Computed values

Q: What does DFT-PBEsol give for Al-site Pt in alpha-Al2O3 (charge -3, Pt relaxed off the site)?
A: The on-site spring constant k_min of platinum in the most compliant direction is 9.2 eV/Å², the on-site force constant of Pt along the intermediate principal axis is 15.0 eV/Å² and the Pt self-force constant along the stiffest principal axis is 37.1 eV/Å².